Computed values

rev-vdW-DF2 run on Mo3Si(110) slab with one H atom substituted at the Mo site 4.1 Å below its Si-terminated surface, H sits at the side of the vacancy, whose formation is included (remark: this method missed its lab check on pure metals) finished: defect formation energy of substitutional H at Mo site, referenced to gaseous ½ H2 and elemental solid Mo = 2.08 eV
PBEsol on r2SCAN geometries run on Sn on Nb's site in amorphous Ni60Nb40, mean over sites (remark: not checked against measurements; a learned potential made the glass; only 2 sites gave a value) finished: substitutional energy with respect to bulk tin and bulk niobium = -0.13 eV
rev-vdW-DF2 run on TiN(100) surface with one Ti atom 0.2 Å below it replaced by Ta (remark: this method missed its lab check on pure metals) finished: reaction energy ΔE for host + Ta(s) → Ta-substituted host + Ti(s) = 1.34 eV
rev-vdW-DF2 run on Zr-doped stepped Mo(321) (one substitutional dopant in the top plane) (remark: this method missed its lab check on pure metals) finished: reaction energy ΔE for host + Zr(s) → Zr-substituted host + Mo(s) = -1.12 eV, energy of segregation from the corresponding site 4.0 Å deep to this site (negative if favorable) = -0.91 eV
BEEF-vdW on rescaled rev-vdW-DF2 geometries run on C49-TiSi2(021), Si-terminated, with one Si at 5.1 Å depth replaced by Ag, axes a < c < b (remark: the same calculation in rev-vdW-DF2 missed its lab check on pure metals; the real surface would probably be partly covered by its own adatoms) finished: reaction energy ΔE for host + Ag(s) → Ag-substituted host + Si(s) = 1.53 eV
r2SCAN+rVV10 on rescaled rev-vdW-DF2 geometries run on Ni/Si-terminated NiSi(010) with one Ni atom 3.3 Å below the surface replaced by S, axes b < a < c (remark: the same calculation in rev-vdW-DF2 missed its lab check on pure metals) finished: substitution energy with S referenced to gas-phase H2S minus H2 and Ni to ferromagnetic bulk Ni = 3.27 eV, energy of segregation from the corresponding site 5.0 Å deep to this site (negative if favorable) = -0.28 eV
r2SCAN+rVV10 on rescaled rev-vdW-DF2 geometries run on single S_N substitution 4.8 Å below the N-terminated (10-11) surface of ε-TaN (remark: the same calculation in rev-vdW-DF2 missed its lab check on pure metals) finished: substitution energy (S taken from gaseous H2S minus H2, N returned to gaseous NH3 minus 3/2 H2) = 2.90 eV
r2SCAN run on La_Ta in a-Ta40W35Si25, mean over sites (remark: not checked against measurements; a learned potential made the glass; only 2 sites gave a value) finished: substitutional energy with respect to bulk lanthanum and bulk tantalum = 3.20 eV
RPBE on r2SCAN geometries run on Na_Ni in a-Ni50Zr50, mean over sites (remark: not checked against measurements; a learned potential made the glass; only 2 sites gave a value) finished: substitutional energy with respect to bulk sodium and bulk nickel = 3.30 eV
r2SCAN+rVV10 on rescaled rev-vdW-DF2 geometries run on single Rh-for-Ti substitution in the uppermost atomic plane of Ti(0001) (remark: the same calculation in rev-vdW-DF2 missed its lab check on pure metals; magnetic, but relaxed without spin) finished: reaction energy ΔE for host + Rh(s) → Rh-substituted host + Ti(s) = -1.63 eV, energy of segregation from the corresponding site 4.5 Å deep to this site (negative if favorable) = -0.59 eV
RPBE on r2SCAN geometries run on Sb_Mo in a-MoN, mean over sites (remark: not checked against measurements; a learned potential made the glass) finished: substitutional energy with respect to bulk antimony and bulk molybdenum = 3.18 eV
r2SCAN+rVV10 on rescaled rev-vdW-DF2 geometries run on single antimony atom substituted into the ruthenium lattice 2.3 Å beneath the (10-11) face (remark: the same calculation in rev-vdW-DF2 missed its lab check on pure metals) finished: ΔE_sub (Sb from SbH3(g) − 3/2 H2(g), Ru to Ru(s)) = -0.31 eV, energy of segregation from the corresponding site 4.4 Å deep to this site (negative if favorable) = 0.23 eV